{"compound": "K4Li2BiSb", "space_group": "Pmma", "system": "(010) face", "method": "r2SCAN+rVV10", "electron affinity (semilocal DFT) [eV]": 1.40, "E_vac − E_VBM (semilocal DFT) [eV]": 2.63}
{"compound": "cubic lead zirconium oxide", "system": "(100) face", "method": "r2SCAN+rVV10", "electron affinity (semilocal DFT) [eV]": 2.69, "E_vac − E_VBM (semilocal DFT) [eV]": 5.53}
{"compound": "KInClF3", "space_group": "Cmcm", "system": "(010) face", "method": "r2SCAN+rVV10", "electron affinity (semilocal DFT) [eV]": 2.97, "E_vac − E_VBM (semilocal DFT) [eV]": 7.76}
{"compound": "ordered Hf0.5Zr0.5TeO4", "space_group": "P2_1", "system": "(100) face", "method": "r2SCAN+rVV10", "electron affinity (semilocal DFT) [eV]": 1.29, "E_vac − E_VBM (semilocal DFT) [eV]": 5.16}